## AlGaHg2S4 (I-4)
MACE-MPA-0 (machine-learned potential) results
remark: doubtful: it relaxed to a cell whose proportions differ from the given one's by over 8%; without LO-TO splitting
ω_max(Γ): 402 cm^-1

## Ti2NbGe6 (C222), -2% biaxial strain in the (010) plane
PBEsol results
N(E) within ~0.2 eV of EF: 0.334 states/eV per atom

## AlInO3 (Cm)
WC results
remark: doubtful: it includes the strain energy of another functional's geometry
formation energy: -2.2 eV per atom

## WGeO4 (I-4m2)
PBEsol results
mean atomic volume: 14 Å^3/atom

## GaInO3 (R32)
r2SCAN+D3(BJ)-ATM results
formation energy: -1.9 eV per atom

## MgO2Zn (R3m), +1.5% biaxial strain in the (0001) plane
GW (G0W0@PBEsol) results
calculated electronic band gap: 3.2 eV
experiment: Mg0.5Zn0.5O (alloy): band gap 4.5 eV (film, metastable solid solution)

## CoGeLi2O4 (P2/m)
PBEsol results
formation energy: -1.7 eV per atom

## N2NbTa (P-6m2)
PET-OMAD-S (machine-learned potential) results
mean atomic volume: 10 Å^3/atom